First-principles data

GaAs (F-43m), P on Ga's site at the Ga core of the 30° Shockley partial, Burgers vector 1/6⟨112⟩, line along ⟨110⟩, glide plane (111), core structure: glide set, with its core atoms paired along the line, one defect per 16.0 Å of line by HSE06 on r2SCAN geometries (remark: the same calculation in r2SCAN missed its lab check in Si; includes the potential of a charged line, which depends on the cell) -> binding energy to the dislocation (positive if they attract, charge +2) 1.68 eV, binding energy to the dislocation (positive if they attract, charge +1) 1.52 eV
gas-phase abstraction by an O atom from Ru(C4H6)(PhEt) giving Ru(cyclo[C(CHCH$_3$)CHCHCHCHCH])(CH$_2$CHCHCH$_2$) and OH, PhEt: ethylbenzene by PW6B95-D3(BJ)//ωB97X-D3(BJ) (remark: the same calculation in ωB97M-V missed its lab check on transition metals' reaction enthalpies) -> reaction enthalpy at 298 K -62.2 kJ/mol
Ge dangling bond backed by two Si and one Ge near the interface of SiO$_2$ on relaxed Si$_{0.5}$Ge$_{0.5}$(001), 1.4 Å into the Si0.5Ge0.5 from interface 1, total charge +1, reaction: Ge-H + H in a bond of the channel → bare Ge + H2 by DFT-r2SCAN (remark: one path at one site in one model; the same calculation in HSE06 missed its lab check) -> forward barrier 0.75 eV, reverse barrier 0.85 eV, reaction energy (final less initial state) -0.10 eV
glassy Si$_4$O$_5$N$_2$, reaction Si-O + HCl → Si-Cl + H-O of one molecule with one Si-O bond, at one 1.62 Å bond picked as typical, with the attacked Si bonded to 3 O and 1 N, and the leaving O to 2 Si at an angle of 124° to the bond by transition-state theory on r2SCAN+rVV10 (remark: not checked against measurements; a learned potential made the glass; the attacked bond doesn't fully break; no tunnelling or back reaction) -> log10 of the prefactor in s⁻¹ (including the zero-point term, 900 °C) 12.6
α-cristobalite SiO2(101) with 4.9 single silanols per nm², C atom (in C6H18ClInSbSi2; bonded to 3 H and Si; one of 6 alike) of the adsorbed product of the step O-InCl2* + Sb(SiMe3)3 → O-InCl(Sb(SiMe3)2)* + SiMe3Cl (earlier: InCl3 monomer binds at O-H and loses Cl as HCl), coverage 0.61 per nm² by PBEsol ΔSCF on r2SCAN+rVV10 geometries (remark: its lab check passed, but had no case like this; the product may have lower forms; less sure, as electrons probably drifted into a level that the hole pulls down) -> core-level C 1s binding energy (from the vacuum level of the adsorbate-free surface, calibrated to one measured line) 289.81 eV
bare MgO(100), ordered monolayer of the amine C10H6F17N (R-NH2 → RNH2*, R = 1H,1H,2H,2H-perfluorodecyl), 3.25 molecules per nm², 2 per cell by rev-vdW-DF2 (remark: this kind of calculation missed its lab check) -> monolayer thickness (from the uncoated surface's top atom to the molecules', not counting H) 13.9 Å
2H-molybdenum ditelluride (P6$_3$/mmc), Be replacing Mo, in the growth that favours it most, with chemical potentials relative to the elements of -0.92 eV for Be and -0.92 eV for Mo by r2SCAN+rVV10 with HSE06 band edges (remark: the defect may not keep this charge in a larger cell; an unsure finite-size correction; not checked against measurements) -> formation energy with Fermi level at valence band top (charge -4) 7.34 eV
boron nitride (F$\bar{4}$3m), B antisite on the N site, net spin 0 μB at charge +4 and 1 μB at charge +3 by DFT-r2SCAN (remark: one charge is never the lowest (negative U); an unsure charge correction; such values missed their lab check) -> relaxation energy (charge +4, from the geometry of charge +3) 1.50 eV, Huang Rhys factor (charge +4, from the geometry of charge +3) 20, effective phonon energy (charge +4, along the +4/+3 configuration coordinate) 72 meV, relaxation energy (charge +3, from the geometry of charge +4) 1.71 eV, Huang Rhys factor (charge +3, from the geometry of charge +4) 23, effective phonon energy (charge +3, along the +4/+3 configuration coordinate) 71 meV
Si (P63/mmc), Hf on Si's site at the I3 (T2) stacking fault on (0001), charge 0 by r2SCAN (VASP) (remark: not checked against measurements; a lower structure may be missing) -> segregation energy (on the site nearest the fault plane, negative if bound) 0.322 eV, segregation energy (on the lowest site near the fault, negative if bound) -0.030 eV, change in the fault energy per 1% of sites (estimated for a dilute random solution) 13.8 mJ/m²
hexagonal gallium nitride, vacancy on the N sublattice complexed with Mn replacing Ga, charge +3, spin 2, about Cs symmetry, nucleus: Ga with 4 N at 1.92 to 1.98 Å, 2.97 Å from the atom with the most spin, mean of 2 alike by DFT-HSE06 (remark: the isotropic part lacks core polarization) -> principal ⁶⁹Ga hyperfine value (smallest in size) 9.78 MHz, principal ⁶⁹Ga hyperfine value (middle in size) 10.5 MHz, principal ⁶⁹Ga hyperfine value (largest in size) 13.8 MHz
CH$_3$CHC* → CH$_2$CHC* + H* on Ir(100) by harmonic transition-state theory on RPBE//rev-vdW-DF2 -> log10 of the forward rate constant in s⁻¹ (200 °C) 4.8, log10 of the forward rate constant in s⁻¹ (300 °C) 6.1, log10 of the forward rate constant in s⁻¹ (400 °C) 7.0, log10 of the backward rate constant in s⁻¹ (300 °C, per site at unit coverages) 5.5
reconstruction of clean monoclinic HfO$_2$(001) in which 2 Br were then put in place of O at 2.8 per nm², recoil ejection of HfBr from the surface, kick along the outward normal to the group HfBr as a whole, which has 3 Hf-O and 1 Hf-Br bonds to the surface and whose Hf lies 2.47 Å below the highest atom, 1.06 nm² cell at 0 K, one trajectory after a recoil of 15.04 eV, the departing fragment being the kicked atoms with any ligands that hung on them, less any that have broken away by r2SCAN molecular dynamics (remark: may be off, as the trajectory didn't conserve energy well) -> greatest force pulling the departing fragment back 6.94 eV/Å, rise of the departing fragment at the greatest force 1.02 Å
theta-alumina, interstitial H complexed with F replacing O, charge -1, spin 1/2, on the O site with 3 Al at a mean 1.83 Å, about C1 symmetry, nucleus: F with 3 Al at 1.88 to 2.02 Å and 1 H at 2.05 Å, part of the defect, 1.93 Å from the atom with the most spin by PBEsol on HSE06 geometries (remark: this charge is never the stable one; in a test radical the isotropic part was over 25% off the all-electron value) -> isotropic ¹⁹F hyperfine coupling a 846 MHz, axial ¹⁹F hyperfine coupling b (A∥ = a + 2b) 41.5 MHz
β-Si3N4(0001) with 6.0 F and 6.0 NH per nm², band of the N-H stretch of weakly hydrogen-bonded NH bonded to two Si (9 modes per cell), 1.5 nm² cell by rev-vdW-DF2 -> mean length of the stretching bonds 1.023 Å
amorphous In-Zn-O with In:Zn = 1:1, H atom (of a hydroxyl; nearest O at 0.978 and 1.99 Å; its O has Zn at 2.01 Å (which has 4 O), Zn at 2.07 Å (5 O), In at 2.48 Å (5 O)) at interstitial H (charge -1; as a hydroxyl; nearest metals Zn at 2.4 Å, Zn at 2.5 Å, Zn at 2.8 Å, Zn at 2.8 Å and Zn at 2.8 Å) by DFT-r2SCAN (remark: such values missed their lab check, which had only other elements; a learned potential made the glass; it may ionize in a larger cell; metals trap two of the electrons, and in HSE06 such forms are almost never as stable as charge +1) -> quadrupole coupling C_Q of ²H 0.258 MHz, field-gradient asymmetry η 0.01
the reaction Ru(Me-amd)2(CO)2* → Ru(Me-amd)(CO)2* + Me-amd* on Al-terminated RuAl(100) precovered with 13.6 H per nm², 1.61 nm² cell, Me-amd: N,N'-dimethylacetamidinate by rev-vdW-DF2 (remark: this method missed its lab check on clean surfaces' barriers; the barrier may be far too high, as the path may not begin at the reactant's lowest pose; DFT didn't follow the whole path) -> activation barrier from the adsorbed reactant 1.18 eV
hydrogen-passivated (2×1) reconstruction of the germanium (001) surface, outside the reaction site, reaction SiCl4(g) → SiCl3* + Cl* (dissociative adsorption; SiCl3 goes to the Ge atom and Cl to the Sn atom) at neighbouring atoms of two dimers in one row (bare Ge and bare Sn), 2.56 nm² cell by RPBE//r2SCAN+rVV10 (remark: not checked against measurements) -> adsorption energy before reaction (negative if bound) 0.38 eV, reaction energy (from the separated reactants to the product) -0.60 eV
bare Ti(0001), F atom (in C5HF4O2; bonded to C; one of 4 alike) of reacted hexafluoroacetylacetone (enol) (split into C5HF4O2 (on Ti), 2 × F (on Ti) and H (on Ti)), coverage 0.84 per nm² by r2SCAN ΔSCF on r2SCAN+rVV10 geometries (remark: its lab check passed, but had no case like this; other products may be lower) -> core-level F 1s binding energy (from the Fermi level, calibrated to one measured line) 687.94 eV
Ni(NO) adsorbed on Ni/Si-terminated NiSi(010) (axes b < a < c) by r2SCAN+rVV10//rev-vdW-DF2 (remark: the same calculation in rev-vdW-DF2 missed its lab check) -> formation energy (against Ni(s), NH3(g), H2O(g) and H2(g)) 1.80 eV
gas-phase dissociative electron attachment e⁻ + P(NHMe)3 → P(NHMe)2⁻ + NHMe by B2GP-PLYP-D3(BJ)//ωB97X-D3(BJ) (remark: not checked against measurements) -> thermochemical threshold energy at 0 K 2.77 eV
non-crystalline InGaZnO$_4$, O atom (bonded to 1 In, 1 Ga and 1 Zn; 3.06 Å from the defect) (the lower in coupling of 2 such) at an O vacancy holding one H (charge -1; as H on metal; the missing O was bonded to 2 In and 2 Zn; nearest metals Zn at 1.8 Å, Zn at 2.0 Å, In at 2.1 Å, In at 2.6 Å and Zn at 3.8 Å) by LAK on r2SCAN geometries (remark: such values missed their lab check; a learned potential made the glass; it may ionize in a larger cell; metals trap two of the electrons, and in HSE06 such forms are almost never as stable as charge +1) -> quadrupole coupling C_Q of ¹⁷O 4.31 MHz
OsAl (Pm$\bar{3}$m), unsupported 1.12-nm-thick nanosheet with (111) faces, made, 13 atomic layers, both faces Al-terminated by DFT-r2SCAN -> relaxed interlayer spacing (layers 1 and 2 from the top) 0.793 Å, relaxed interlayer spacing (layers 2 and 3 from the top) 0.824 Å, relaxed interlayer spacing (layers 3 and 4 from the top) 0.930 Å
amorphous InGaZnO_x (In/Ga/Zn molar ratio 3/1/1), O atom (of a hydroxyl; neighbours In at 2.20 Å (which has 5 O), In at 2.22 Å (5 O), In at 2.40 Å (6 O); H at 1.003 Å; 1.0 Å from the defect) at interstitial H (charge +1; as a hydroxyl; nearest metals In at 2.6 Å, Ga at 2.7 Å, In at 2.7 Å, In at 2.8 Å and In at 2.8 Å) by LAK ΔSCF on r2SCAN geometries (remark: a learned potential made the glass; without the cell's charged background, about 0.2 eV higher per unit of positive charge) -> core-level O 1s binding-energy shift (relative to its element's mean in the defect-free film) 1.11 eV
amorphous InGaZnO_x (In/Ga/Zn molar ratio 5/1/3), O atom (bonded to 2 In and 2 Zn; 3.07 Å from the defect) at interstitial H (charge +1; as a hydroxyl; nearest metals In at 2.5 Å, In at 2.6 Å, Zn at 2.6 Å, In at 2.7 Å and Zn at 2.7 Å) by LAK on r2SCAN geometries (remark: such values missed their lab check; a learned potential made the glass) -> quadrupole coupling C_Q of ¹⁷O -2.19 MHz
CaF2 (Fm-3m), Al on Ca's site next to a vacancy of Ca, in the lowest form on its migration path by DFT-PBEsol (remark: a rival form or path lies close; not checked against measurements) -> lowest principal value of the elastic dipole (positive if it expands the crystal) (charge -1, Fermi level at the valence band top) 3.6 eV, middle principal value of the elastic dipole (positive if it expands the crystal) (charge -1, Fermi level at the valence band top) 5.2 eV, highest principal value of the elastic dipole (positive if it expands the crystal) (charge -1, Fermi level at the valence band top) 6.6 eV
iridium oxide (P4$_2$/mnm), P$_{i}$ migration, in the fastest direction, along [001], under 1 bar of P2, as if the solution stayed dilute and no compound formed by RPBE + harmonic transition-state theory on rescaled r2SCAN geometries and vibrations (remark: not checked against measurements; one saddle of the network is mostly a move of host atoms, with an assumed prefactor; reaching this path from the most stable site may cost more) -> log10 of the permeability in atoms/(m s) (100 °C) -28.9, log10 of the permeability in atoms/(m s) (400 °C) -8.3, log10 of the permeability in atoms/(m s) (800 °C) 1.2
silyl-transfer reaction SiF$_4$ + SiHCl$_3$ → SiCl$_3$SiF$_3$ + HF in the gas phase by ωB97M-V//ωB97X-D3(BJ) (remark: not checked against measurements) -> reaction enthalpy at 298 K 169.4 kJ/mol, Gibbs energy of reaction at 100 °C and 1 bar 171.5 kJ/mol, Gibbs energy of reaction at 200 °C and 1 bar 172.8 kJ/mol, Gibbs energy of reaction at 300 °C and 1 bar 174.0 kJ/mol, Gibbs energy of reaction at 400 °C and 1 bar 175.3 kJ/mol
the aqueous conversion of [Zr(C2H4NO2)2(OH)3]⁻ (pentagonal bipyramidal, singlet, ligand bound by 2 amine N and 2 carboxyl O) to [Zr(C2H4NO2)2(OH)3(H2O)]⁻ (dodecahedral, singlet, ligand bound by 2 amine N and 2 carboxyl O), balanced by liquid water; ligand, in any protonation state: glycinate by PBE0-D3(BJ)/SMD//B3LYP-D4 with no outer waters (remark: not checked against measurements) -> standard Gibbs energy change at 25 °C 35.8 kJ/mol
glassy GeSe$_2$, one He atom, at one cell's bottleneck, centred 2.31 Å from the nearest atom of the undisturbed glass, closest contact He to Se 2.67 Å by r2SCAN on r2SCAN+rVV10 geometries (remark: not checked against measurements; a learned potential made the glass) -> barrier to permeation (highest point of the easiest path through the glass, relative to the free gas) 0.44 eV, barrier to diffusion (highest point of the easiest path through the glass, relative to the lowest site) 0.42 eV
amorphous InGaZnO_x (In/Ga/Zn molar ratio 1/3/6), O atom (bonded to 1 In and 3 Zn at 1.93 to 2.19 Å), defect-free, quenched sample 8 by HSE06 on r2SCAN geometries (remark: such values missed their lab check; a learned potential made the glass) -> quadrupole coupling C_Q of ¹⁷O 1.80 MHz
bare InAs(110), reaction H2 → H* + H* (dissociative adsorption), 1.57 nm² cell by r2SCAN+rVV10 -> Bader charge of the reacting In atom at the transition state 0.85 e, Bader charge of the reacting As atom at the transition state -0.62 e
bare wurtzite ZnO(10-10), ordered monolayer of the amine C12H27N (R-NH2 → RNH2*, R = dodecyl), 2.98 molecules per nm², 1 per cell by rev-vdW-DF2 (remark: this kind of calculation missed its lab check) -> monolayer thickness (from the uncoated surface's top atom to the molecules', not counting H) 9.4 Å